DFT results

[GGA-PBEsol] (101) surface of α-cristobalite SiO2 with 4.9 Q³ silanols/nm², band of the C-C stretch of CH2 bonded to two C (mixed with the bend of CH bonded to two C and Ir; rock of CH2 bonded to two C; the 3rd highest in wavenumber of 4 such; one mode per cell) at the reacting site after the step O-H* + Ir(EtCp)(cod) → O-Ir(cod)* + EtCpH (cod = 1,5-cyclooctadiene), 1.6 nm² cell (remark: such values missed their lab check in r2SCAN+rVV10; another conformer than in r2SCAN+rVV10; the product may have lower forms): wave number (harmonic) = 871 cm-1
[GGA-PBEsol] β-Si3N4(0001) with 6.0 NH2/nm² and 6.0 NH/nm², band of the scissor of NH2 bonded to Si (one mode per cell) at the reacting site before the step N-H* + N-HfCl3* → (N)2HfCl2* + HCl (earlier: HfCl4 binds at N-H and loses Cl as HCl), 1.5 nm² cell (remark: such values missed their lab check in r2SCAN+rVV10): wave number (harmonic) = 1475 cm-1
[PBEsol at r2SCAN's lattice] beta-SiC, P_{Si}-H_{i} pair, 3C polytype, charge 0, C3v symmetry, local vibrational mode: the 3rd highest of 4 found about its light atoms, mostly of atoms other than the defect's H and P, 2-fold degenerate, in a phonon gap (remark: its lab check passed, but had no case like this; the defect has a further local mode, which wasn't calculated): wave number within the harmonic approximation = 707 cm-1
[GGA-PBEsol] InGaZnO4 (amorphous, surface OH: 6.9 nm⁻²), band of the O-H stretch of OH bonded to Ga and In (one mode per cell) at the reacting site before the step O-H* + ZnEt2 → O-ZnEt* + C2H6, 1.2 nm² cell (remark: such values missed their lab check in r2SCAN+rVV10; one small patch, and a learned potential made the glass): wave number (harmonic) = 3700 cm-1
[GGA-PBEsol] clean Ir(111) surface, band of the symmetric C-H stretch of CH3 bonded to C (one mode per cell) at the reacting site before the step Et* + H* → C2H6 (earlier: C2H6 dissociates at a bond to H), 1.0 nm² cell (remark: such values missed their lab check in r2SCAN+rVV10): wave number (harmonic) = 2835 cm-1
[r2SCAN+rVV10] hydroxylated α-Al2O3(0001) with a bridging OH density of 15.3 nm⁻², loss peak (mostly the O-H stretch of OH bonded to two Al; the higher in wavenumber of 2 such) in the infrared difference spectrum (after less before, reacting groups only, field normal to the surface, 20 cm-1 line width) of the step O-H* + Ru(EtCp)2 → O-Ru(EtCp)* + EtCpH, 1.4 nm² cell (remark: such values missed their lab check in r2SCAN+rVV10; the product may have lower forms): wave number (harmonic) = 3865 cm-1
[HSE06 at r2SCAN's lattice] ordered Hf0.5Zr0.5O2 (space group Pc), W_{Hf}-O_{i} pair, polar orthorhombic phase, Hf and Zr in alternate (001) planes, charge +2, at a 3-fold site of O, C1 symmetry, local vibrational mode: the only one, mainly a stretch of O-O (remark: its lab check passed, but had no case like this): wave number within the harmonic approximation = 1065 cm-1
[r²SCAN] hexagonal La2O3 (space group P-3m1), N_{O}-V_{La} pair, charge +4, at a 4-fold site of O, C1 symmetry, local vibrational mode: the 2nd highest of 6 (remark: its lab check passed, but had no case like this): wave number within the harmonic approximation = 1332 cm-1, localised-mode wavenumber in the harmonic approximation for ¹⁵N rather than ¹⁴N on the defect's N site = 1301 cm-1
[HSE06 at r2SCAN's lattice] alpha-quartz GeO2, N_{O}-P_{Ge} pair, charge 0, C1 symmetry, local vibrational mode: the highest of 7, shared by the defect's P and N (remark: its lab check passed, but had no case like this): wave number within the harmonic approximation = 1285 cm-1
[r²SCAN] wurtzite GaN (space group P63mc), B_{Ga}-P_{N} pair, charge 0, Cs symmetry, local vibrational mode: the 5th highest of 7, in a phonon gap (remark: its lab check passed, but had no case like this): wave number within the harmonic approximation = 439 cm-1, harmonic wavenumber ν̃ after ¹¹B → ¹⁰B isotope substitution of the defect boron atom = 441 cm-1
[rev-vdW-DF2] clean Rh(111) surface, band of the skeletal bend at CH bonded to two C and Co (mixed with the antisymmetric Co-C stretch of CH bonded to two C and Co; 2 modes per cell) at the reacting site after the step CoCp(CO)2 → Co(C5H5)(CO)* + CO*, 1.0 nm² cell (remark: such values missed their lab check in r2SCAN+rVV10; the product may have lower forms): intensity-weighted average harmonic wavenumber = 566 cm-1
[PBEsol at r2SCAN's lattice] cubic InP (space group F-43m), Mg_{In}-Si_{In} pair, charge 0, Cs symmetry, local vibrational mode: the highest of 12 found about its light atoms, mainly a stretch of P-Si (remark: further local modes may be missing): vibrational wavenumber in the harmonic approximation using a cell with 64 sites and a single k point = 419 cm-1
[r²SCAN] cubic Y2O3 (space group Ia-3), Al on Y's site next to Al on Y's site, charge 0, C1 symmetry, local vibrational mode: the highest of 3, mainly a stretch of O-Al (remark: its lab check passed, but had no case like this; the structure may be metastable in r2SCAN): wave number within the harmonic approximation = 660 cm-1, harmonic wavenumber after ¹⁶O → ¹⁸O isotopic substitution of one oxygen atom 1.82 Å from the defect's aluminum = 653 cm-1
[RPBE at r2SCAN's lattice] monoclinic ZrO2 (space group P21/c), Ge on Zr's site next to interstitial O, charge +2, at a 3-fold site of O, C1 symmetry, local vibrational mode: the 2nd highest of 2, mainly a stretch of O-O (remark: its lab check passed, but had no case like this; may lie within the host's longitudinal optical band): wave number within the harmonic approximation = 790 cm-1
[r²SCAN] B4 ZnO, Al_{Zn}-Na_{Zn} pair, charge 0, C1 symmetry, local vibrational mode: the 3rd highest of 7 (remark: its lab check passed, but had no case like this): wave number within the harmonic approximation = 680 cm-1
[rev-vdW-DF2] clean Mo(110) surface, band of the skeletal bend at N bonded to two C and two Mo (mixed with the rock of CH3 bonded to N; the higher in wavenumber of 2 such; one mode per cell) at the reacting site after the step SiMe3(NMe2) → SiMe3* + NMe2*, 1.1 nm² cell (remark: such values missed their lab check in r2SCAN+rVV10; the product may have lower forms): wave number (harmonic) = 500 cm-1